First-principles data

1. TiVCr intermetallic [Cmcm]: r²SCAN resistivity times mean free path along worst axis 25.7 ×10⁻¹⁶ Ω m²
2. Ag2Au6Zn3 intermetallic [C2/m]: r²SCAN resistivity times mean free path along worst axis 13.0 ×10⁻¹⁶ Ω m²
3. MgAgGa3 [P21/m]: r²SCAN resistivity times mean free path along worst axis 16.3 ×10⁻¹⁶ Ω m²
4. strontium rhodium gallium boride (SrRh2Ga2B) [P4/mmm]: r²SCAN resistivity times mean free path along worst axis 29.0 ×10⁻¹⁶ Ω m², spin polarisation of current 14 %
5. Hf4CTe5 [C2/m]: r²SCAN resistivity times mean free path along worst axis 89.1 ×10⁻¹⁶ Ω m²
6. barium nickel silver phosphide (BaNiAgP) [P4/nmm]: r²SCAN resistivity times mean free path along worst axis 67.0 ×10⁻¹⁶ Ω m²
7. gadolinium palladium silicide (GdPd2Si2) [I4/mmm]: r²SCAN resistivity times mean free path along worst axis 16.6 ×10⁻¹⁶ Ω m²
8. La2RhAl3 [R-3m]: r²SCAN resistivity times mean free path along worst axis 22.2 ×10⁻¹⁶ Ω m²